AM05 gives the (001) surface of Rh6Zn5B (space group Immm) (6.1 Å film) (remark: doubtful) a work function of 4.38 eV.

r2SCAN meta-GGA predicts that Ga2Ge2InLu3Ni (space group Amm2) has a heat of formation of -0.59 eV/atom.

WC gives a (1 1 0)-oriented NiPdSb surface (space group F-43m) (film thickness 8.3 Å) a work function of 4.70 eV.

r2SCAN meta-GGA gives a (1 0 0)-oriented Mo2Ta3W2 surface (space group P-1) (film thickness 8.1 Å) an E_surf of 3.27 J m⁻².

r2SCAN+SOC gives a (1 0 0)-oriented Pt7Rh3 surface (space group C2/m) (film thickness 6.9 Å) (remark: doubtful) an electronic density of states near the Fermi level (within about 0.2 eV) of 1.517 states/eV per atom.

vdW-DF-C09 predicts that a film, in (110) orientation, of NiSc (about 9 Å thick, with platinum in place of the outermost nickel) has a work function of 3.35 eV.

HSE06 hybrid DFT predicts that a (0 1 0)-oriented Ca2GaPd2 surface (space group C2/c) (film thickness 11.3 Å) has a work function of 3.23 eV.

r2SCAN meta-GGA predicts that a (10-10)-oriented AlNb2V3 surface (space group P63/mmc) (film thickness 12.7 Å) has an electronic density of states near the Fermi level (within about 0.2 eV) of 1.101 states/eV per atom.

r2SCAN+SOC gives neutral Zn on the Mg site (next to 1 Ir, 3 Mg and 12 Zn) in IrMg3Zn8 (space group P3m1) (pure-element reservoirs, 36-atom supercell) (remark: doubtful: it includes the strain energy of another functional's geometry) a defect formation enthalpy ΔH_f of 0.78 eV.

DFT (PBEsol) gives a (10-11)-oriented Mo2Nb3W2 surface (space group R-3m) (film thickness 11.5 Å) an electronic density of states near the Fermi level (within about 0.2 eV) of 0.854 states/eV per atom.

HSE06 hybrid DFT gives ordered Hf0.5Ti1.5CN (space group R3m) (remark: doubtful: it includes the strain energy of another functional's geometry) a heat of formation of -1.42 eV/atom.

DFT (PBEsol) gives Ir substituting for Ca in CaV2O5 (space group P21/m) (1 in 4) (remark: doubtful: it relaxed to a cell whose proportions differ from the given one's by over 8%) a total magnetization of the cell of 0.613 μB and a maximum local spin moment of 0.679 μB.

PBEsol+DMFT gives Ir2Rh (space group Immm) a maximum dynamically screened moment of a d shell in the paramagnetic state of 0.087 μB and a largest instantaneous d-shell moment m_inst of 1.280 μB.

HSEsol gives a freestanding sheet of InSSb (space group C2/m) (1-layer) an ionisation energy of 5.81 eV.

DFT (PBEsol) gives the (100) surface of ThCrS3 (space group Pnma) (3.5 Å film) (remark: not the ground state) a maximum local spin moment of 3.321 μB.

PBEsol+DMFT gives CGe2Mn2Zr2 (space group I4/mmm) a maximum dynamically screened moment of a d shell in the paramagnetic state of 2.080 μB and a largest instantaneous d-shell moment m_inst of 2.715 μB.